Computed values

clean hexagonal La2O3(0001) slab, ordered monolayer of the alcohol C8H18O (R-OH → RO* + H*, R = octyl, H* on a surface anion), 2.99 molecules per nm², 2 per cell by BEEF-vdW on rev-vdW-DF2 geometries (remark: this kind of calculation missed its lab check; such changes were mostly too negative; includes a rearrangement of the surface) → change in work function on coating (the step in the vacuum level, with no band bending) -1.05 eV